crystal & space group & method & result \\
\hline
Ti2Rh & No. 139 & DFT (r2SCAN) & percent change of axes for 1 percent of volume (a) 0.29; percent change of axes for 1 percent of volume (c) 0.41 \\
SrGaGeH & No. 156 & HSE06 + spin-orbit coupling & undoped Seebeck coefficient with scattering by density of states (600 K) 372 μV/K; undoped Seebeck coefficient with scattering by density of states (900 K) 135 μV/K \\